Simulation summary

crystal  system  method  remark  Ga 1s XPS binding energy shift (initial-state approximation) referenced to the mean of all Ga sites in the defect-free film [eV]  initial-state Ga 1s core-level binding energy shift relative to the same atom in the defect-free structure [eV]
InGaZnO₄ (amorphous)  Ga atom (bonded to 5 O; 3.89 Å from the defect) at an O vacancy holding two H (charge 0; as two H on metals; the missing O was bonded to 3 In and 1 Zn; nearest metals Zn at 1.9 Å, In at 2.2 Å, In at 2.2 Å, In at 2.3 Å and Zn at 3.0 Å)  DFT (r2SCAN)  not checked against measurements; a learned potential made the glass; with the core hole its sign may differ  0.11  0.22